According to DFT (PBEsol), selenium-site arsenic (site 1 of 2) in SrCa5Se6 (C2/m) (1 in 18) (remark: doubtful: the moment doesn't fit the electron count, so bands are partly filled on this k-mesh) has a cell spin magnetic moment of 0.667 μ_B and a largest on-site spin moment of 0.293 μ_B.
At the SCAN level, Fr2AsOF5 (I4mm) (remark: doubtful) shows a hole effective mass (harmonic mean over directions) of 3.160 mₑ.